DFT results

1. In2PSb (P-4m2): PET-MAD-S 1.6 (machine-learned potential) stiffness matrix element C44 33.12 GPa, Poisson's ratio (Voigt–Reuss–Hill average) 0.295, Vickers hardness predicted by an empirical model 3.776 GPa, longitudinal sound velocity vl (polycrystalline) 4.039 km/s, shear sound speed (polycrystalline) 2.176 km/s, θD from the mean sound velocity 232.6 K